Calculated properties

r2SCAN+rVV10 gives one CH4 molecule in GeSe<sub>2</sub> (amorphous) (at one cell's bottleneck, in a ring of 10 Ge and 10 Se atoms, centred 2.56 Å from the nearest atom of the undisturbed glass, closest contact H to Se 2.61 Å, at the transition state) (remark: a learned potential made the glass) a harmonic vibrational frequency of the guest's 7th highest mode with the glass atoms frozen of 1320 cm⁻¹, a harmonic vibrational frequency of the guest's 8th highest mode with the glass atoms frozen of 1310 cm⁻¹, a harmonic vibrational frequency of the guest's 9th highest mode with the glass atoms frozen of 1290 cm⁻¹, a harmonic vibrational frequency of the guest's 10th highest mode with the glass atoms frozen of 410 cm⁻¹, a harmonic vibrational frequency of the guest's 11th highest mode with the glass atoms frozen of 280 cm⁻¹ and a harmonic vibrational frequency of the guest's 12th highest mode with the glass atoms frozen of 230 cm⁻¹.
r2SCAN+rVV10 predicts that the reaction Si-O + H2 → Si-H + H-O of one molecule with one Si-O bond in Si<sub>4</sub>O<sub>5</sub>N<sub>2</sub> (amorphous) (product, one typical site with d(Si–O) = 1.65 Å and ∠Si–O–Si = 139° before reaction, attacked Si bound to 2 O + 2 N, leaving O to 2 Si) (remark: a learned potential made the glass) has a d(Si–O) between the attacked and leaving atoms of 2.94 Å, a distance between the attacked Si and the attacking H of the molecule of 1.43 Å, a distance between the attacking H of the molecule and the transferred H of 1.94 Å and an internuclear distance r from the migrating H to the leaving-group O of 0.97 Å.